HISS predicts that Cu2MgSiSe2Te2 (space group Fmm2) has an effective mass of electrons of 0.21 m₀.

DFT-r2SCAN gives BeZnTe2 (space group Pmn2_1) an effective mass of electrons of 0.39 m₀.

rVV10 predicts that InBr2I (space group C2/m) has an effective mass of electrons of 0.41 m₀.

DFT-r2SCAN predicts that Hf2SnVO8 (space group Cmm2) (remark: doubtful) has an effective mass of electrons of 5.21 m₀.

DFT-r2SCAN gives K2SbBr5 (space group C2) (remark: doubtful) an effective mass of electrons of 0.51 m₀.

DFT-r2SCAN predicts that SrCaAuP (space group F-43m) has an effective mass of electrons of 0.17 m₀.

N12-SX gives Ba2IrH5 (space group I4mm) (remark: doubtful) an effective mass of electrons of 0.82 m₀.

DFT-r2SCAN gives In2AlGaSbAs3 (space group Cm) an effective mass of electrons of 0.05 m₀.